r2SCAN with HSE06's shift gives melt-quenched amorphous Se45Ga28Ge22Sb5 (remark: a learned potential made the glass; this method failed a lab check: Tauc gap, between like materials) a computed Tauc gap energy E_T of 0.834 eV.

r2SCAN with HSE06's shift gives melt-quenched amorphous Se45As40Te10S5 (remark: a learned potential made the glass; this method failed a lab check: Tauc gap, between like materials) a computed Tauc gap energy E_T of 1.31 eV.

r2SCAN with HSE06's shift gives melt-quenched amorphous Te70Ge21Se9 (remark: a learned potential made the glass; this method failed a lab check: Tauc gap, between like materials) a computed Tauc gap energy E_T of 0.724 eV.

r2SCAN with HSE06's shift predicts that amorphous Bi50La50 oxide (remark: a learned potential made the glass) has a computed Tauc gap energy E_T of 3.28 eV and a n (λ = 633 nm) of 2.202.

r2SCAN with HSE06's shift predicts that amorphous La60Zr40 oxynitride with 5% N (remark: a learned potential made the glass) has a computed Tauc gap energy E_T of 4.30 eV and a n (λ = 633 nm) of 2.134.

r2SCAN with HSE06's shift predicts that amorphous Ge28Se50Te22 (remark: a learned potential made the glass; this method failed a lab check: Tauc gap, between like materials) has a computed Tauc gap energy E_T of 1.13 eV.

r2SCAN with HSE06's shift predicts that amorphous Ge24S50Te26 (remark: a learned potential made the glass; this method failed a lab check: Tauc gap, between like materials) has a computed Tauc gap energy E_T of 1.35 eV.

r2SCAN with HSE06's shift predicts that melt-quenched amorphous S50Sb31Se12Ge7 (remark: a learned potential made the glass; this method failed a lab check: Tauc gap, between like materials) has a computed Tauc gap energy E_T of 2.01 eV.